## Be2PdS3 (P42/mmc), temperature: 300
Boltzmann equation in PET-MAD, on a structure that the potential relaxed and DFT didn't results
Tr(κ$_L$)/3 at 300 K (BTE, ML interatomic potential): 44.56 W/(m·K)
BTE-calculated κ$_{latt}$ in the direction of easiest heat flow at 300 K (ML interatomic potential): 58.75 W/(m·K)
smallest principal value of the MLIP-based BTE lattice thermal conductivity tensor at 300 K: 16.17 W/(m·K)
ratio of κ$_L$ along the most conductive direction to that along the least conductive at 300 K (Boltzmann transport, ML interatomic potential): 3.63
isotropic average of κ$_l$ at 300 K in the absence of isotopic disorder (MLFF-based Boltzmann transport calculation): 48.24 W/(m·K)
mean frequency-normalised phonon linewidth at 300 K from MLIP-based Boltzmann transport: 0.39 %

## Cu$_5$S$_2$Cl$_3$ (P3m1)
r2SCAN, for the best-conducting or the mean polarisation results
lowest plasmon resonance energy (max-conductivity or avg. polarization): 1.62 eV

## CuRhO2 (Pmna)
r2SCAN+U results
incompressibility: 170 GPa

## VWSe$_2$S$_2$ (P$\bar{6}$m2)
r2SCAN+rVV10 results
ΔH$_f$: -0.86 eV/atom

## Ti$_3$SiC$_2$(10$\bar{1}$1) slab (P6$_3$/mmc)
r2SCAN meta-GGA results
surface energy γ: 2.32 J/m²

## Pt$_2$Si (P$\bar{6}$2m)
r2SCAN meta-GGA results
calculated density: 15.90 g/cc
signed distance to the hull of all other phases (positive above): 122 meV/atom
cohesive energy of the solid: 5.99 eV/atom
N(E$_F$): 0.18 per eV per atom
observed: density 16.271 g/cm³ (β, Fe2P type, X-ray density)

## CaDyLuTa$_2$WN$_6$(001) slab (C222$_1$)
r2SCAN meta-GGA results
surface energy γ: 2.47 J/m²

## Pb$_2$PoTe (I4$_1$/amd)
r2SCAN+rVV10 results
ΔH$_f$: -0.41 eV/atom

## MoTcB$_4$ (Pmmn)
r2SCAN meta-GGA results
mean atomic volume: 9.2 Å³/atom

## Re$_2$Os (P6$_3$/mmc)
optB86b-vdW results
ΔH$_f$: -0.06 eV/atom

## Mg3GaAlTe4 (I-4m2)
an independent-particle absorption spectrum (r2SCAN+rVV10, shifted to HSE06's gap) results
computed absorption onset relative to the band gap: 0.77 eV
birefringence at a wavelength of 589 nm: 0.013
n(589 nm): 2.80

## PbCu$_2$O$_2$ (C2/c), temperature: 300
Boltzmann equation in PET-MAD, on a structure that the potential relaxed and DFT didn't results
off-diagonal share of the lattice thermal conductivity at 300 K in an MLIP-based BTE calculation: 5.25 %
proportion of heat-carrying phonon scattering due to 4-phonon interactions at 300 K (Peierls-Boltzmann equation, machine-learning force field): 20.7 %
phonon mean free path at 50% cumulative lattice thermal conductivity at 300 K (BTE, machine-learning potential): 18.4 nm
MLIP lattice thermal conductivity in the a direction at 300 K from the phonon BTE: 2.55 W/(m·K)
lattice thermal conductivity along the b axis at 300 K from the Boltzmann transport equation with a machine-learning potential: 2.78 W/(m·K)
lattice thermal conductivity κ$_L$ in the c direction at 300 K from the phonon BTE with a machine learning interatomic potential: 3.28 W/(m·K)

## half-Heusler FeTiTe, temperature: 300, bands: hse06, carriers: holes, doping: 19
AMSET without the carriers' screening of phonons (r2SCAN's bands fitted to HSE06's, with spin-orbit coupling) results
μ$_h$ (AMSET, 300 K): 56 cm² V⁻¹ s⁻¹
AMSET-calculated p-type mobility at 300 K along the axis with the second-highest mobility: 56 cm² V⁻¹ s⁻¹
Fröhlich scattering fraction for holes in the impurity-free crystal at 300 K: 77 %
inverse hole lifetime due to polar phonons in the impurity-free crystal at 300 K: 20.8 per ps
hole mobility at p = 10¹⁹ cm⁻³ and 300 K (AMSET): 45 cm² V⁻¹ s⁻¹
electrical conductivity σ computed with AMSET for 10¹⁹ cm⁻³ hole doping at 300 K: 72 S/cm

## CdZn$_3$(CN$_2$)$_4$ (I$\bar{4}$2m)
r2SCAN+rVV10 results
ΔH$_f$: -0.11 eV/atom

## LiTaO$_2$ (P6$_3$/mmc), temperature: 300, mass of: Li, mass: 24.3
Boltzmann equation in PET-MAD, on a structure that the potential relaxed and DFT didn't, with Li's mass set to 24.3 results
off-diagonal share of the phonon thermal conductivity at 300 K (BTE, machine-learned force field, mass of one atomic species changed): 1.52 %
MLP-BTE ratio of four-phonon to total scattering for heat-conducting modes at T = 300 K, with the mass of one atomic species altered: 37.1 %
κ-weighted median phonon MFP at 300 K with mass substitution on one element (Boltzmann transport, ML force field): 15.8 nm
a-axis phonon thermal conductivity κ$_{ph}$ at T = 300 K (Boltzmann transport, machine-learned force field, one element's mass artificially changed): 13.62 W/(m·K)
BTE-calculated LTC along the b axis at 300 K using a machine-learned force field with one element assigned a different mass: 13.62 W/(m·K)
κ$_{lat}$,c (300 K, BTE, ML potential, mass substitution on one element): 3.87 W/(m·K)

## MgZnAsI (R$\bar{3}$m), temperature: 900, bands: hse06, carriers: electrons, doping: 19
perturbation theory (r2SCAN) results
high-frequency dielectric constant ε$_∞$ used in the AMSET calculation: 7.1

## In2Se3 (P63mc), carriers: both
HSE06 hybrid DFT results
minimum direct CB1–CB2 splitting near the CBM (HSE06, up to 5 eV): 0.00 eV
hole mass m$_h$ along the lowest-mass direction with the HSE06 hybrid functional: 0.31 m0
largest principal hole effective mass (HSE06): 3.19 m0
assured HSE06 hole DOS effective mass: 3.42 m0
N$_v$*K* for holes (HSE06): 9.1
assured N$_v$*K* for holes (HSE06): 9.1

## orthorhombic ZnSnN$_2$ (Pna2$_1$), temperature: 300, grain: 20
r2SCAN meta-GGA results
c-axis κ$_{lat}$ at 300 K from first-principles Boltzmann transport (r²SCAN): 46.73 W/(m·K)

## HgCdTe2 (F-43m)
r2SCAN with spin-orbit coupling results
r2SCAN+SOC band gap: 0.00 eV

## MgGaON (Pca2$_1$)
r2SCANh results
total magnetic moment per atom: 0.00 μB/atom

## K$_2$Cu$_3$Se$_3$ (P6$_3$/mcm)
r2SCAN+rVV10 results
mean atomic volume: 26.2 Å³/atom

## AuS$_3$O$_9$F$_3$ (P2$_1$/c)
G0W0 with the Bethe-Salpeter equation (from r2SCAN) results
computed E$_g$^opt (G0W0+BSE): 2.44 eV
G0W0-BSE energy of the first direct exciton: 2.44 eV
computed exciton binding energy included in the optical gap: 2.42 eV

## AuSi$_2$P$_3$ (Imm2)
HSEsol results
ΔH$_f$: -0.18 eV/atom

## ilmenite NiTiO3 (R-3)
Meep, on r2SCAN+U with the gap of HSE06 results
ER of the wire-grid polarizer (WGP) at 193 nm: 34.0 dB
wire-grid transmission for the passed polarisation at 193 nm: 27 %

## Cd$_6$InSb$_4$I$_3$ (R3)
r2SCAN meta-GGA results
ΔH$_f$: -0.32 eV/atom

## NiPtS$_2$Br$_2$ (R$\bar{3}$m)
r2SCAN+rVV10 results
remark: without scattering by spins
phononic thermal conductivity κ$_{ph}$ parallel to the crystallographic a axis at 300 K from the BTE at the r2SCAN level: 41.17 W/(m·K)
κ$_{lat}$,b (300 K, BTE, r2SCAN): 41.17 W/(m·K)
c-axis κ$_{lat}$ at 300 K from first-principles Boltzmann transport (r²SCAN): 0.82 W/(m·K)
mean κ$_{lat}$ at 300 K with no phonon–isotope scattering (r2SCAN phonon BTE): 28.40 W/(m·K)
lattice thermal conductivity along the most conductive direction at 300 K (dispersion-corrected r2SCAN): 41.2 W/(m·K)

## Sm2Zr3O9 (P-1)
r2SCAN meta-GGA results
mean atomic volume: 12.9 Å³/atom

## SiS (Cmc21)
perturbation theory (r2SCAN) results
high-frequency dielectric constant ε$_∞$ used in the AMSET calculation: 7.1

## BPH$_4$ (P2$_1$2$_1$2$_1$)
HSE06 hybrid DFT results
computed minimum direct band gap: 6.38 eV

## Mn$_5$Ni (Amm2)
r2SCAN+DMFT at 600 K with a fixed double counting, paramagnetic, with an assumed rate for phonons results
DMFT resistivity at 600 K: 130 uOhm cm
Seebeck coefficient S of the paramagnetic phase at T = 600 K from DMFT: -1 μV/K

## TlIn3Te3 (Pnnm)
r2SCAN+rVV10 results
incompressibility: 31 GPa

## W2FeB2 (Immm)
r2SCAN meta-GGA results
ΔH$_f$: -0.36 eV/atom